Task: estimate the r²SCAN on HSE06 geometries result for a palladium-on-silicon substitution (PdSi) in 4H-SiC (4H polytype, charge -2, spin 1, on the hexagonal site of Si, about C3v symmetry, nucleus: Si with 4 C at 1.81 to 1.91 Å, 3.1 Å from the atom with the most spin, mean of 3 alike) (remark: the ground state is unsure; the isotropic part lacks core polarization).
Answer: isotropic hyperfine interaction with the ²⁹Si nucleus 6.38 MHz and anisotropic ²⁹Si hyperfine constant b (A∥ = a + 2b) -0.41 MHz

Task: estimate the PBEsol on HSE06 geometries result for a nickel–selenium defect pair (Ni_i–Se_Si) in c-Si (charge +1, spin 1/2, about Cs symmetry, nucleus: Si with 3 Si at 2.33 to 2.34 Å and 1 Se at 2.49 Å, with the most spin) (remark: probably depends on the cell's size; the isotropic part lacks core polarization).
Answer: isotropic hyperfine interaction with the ²⁹Si nucleus -20.0 MHz and anisotropic ²⁹Si hyperfine constant b (A∥ = a + 2b) -12.5 MHz